DFT results

With PBEsol on HSE06 geometries, we obtain for the Mg-H pair (Mg_{Si}–Hᵢ) in 4H-SiC (4H polytype, charge +1, spin 1, on the quasi-cubic site of Si, about Cs symmetry, nucleus: Si with 4 C at 1.85 to 1.88 Å, 1.85 Å from the atom with the most spin, mean of 2 alike) (remark: the isotropic part lacks core polarization) an isotropic ²⁹Si hyperfine coupling a of 8.04 MHz and an axial ²⁹Si hyperfine coupling b (A∥ = a + 2b) of 0.23 MHz.
Calculations on the Au-H pair (Au_{Si}–Hᵢ) in Si (charge +1, spin 1/2, about C1 symmetry, nucleus: Si with 3 Si at 2.32 to 2.39 Å and 1 Au at 2.36 Å, 4.01 Å from the atom with the most spin) with PBEsol on HSE06 geometries (remark: the isotropic part lacks core polarization) yield an isotropic ²⁹Si hyperfine coupling a of -9.22 MHz and an axial ²⁹Si hyperfine coupling b (A∥ = a + 2b) of -5.96 MHz.